DFT results

Calculations on Mg$_{3}$Ta$_{2}$O$_{8}$ [Cmce] with r²SCAN yield a ΔH$_{f}$ of -3.03 eV atom⁻¹.
Calculations on Ag$_{3}$PS$_{4}$ [P$\bar{4}$3n] with r²SCAN yield a ΔH$_{f}$ of -0.24 eV atom⁻¹.
With r²SCAN, we obtain for TaO$_{2}$F [Imma] a ΔH$_{f}$ of -3.25 eV atom⁻¹.
With r²SCAN, we obtain for LiZrSe2 [P-3m1] a ΔH$_{f}$ of -1.55 eV atom⁻¹.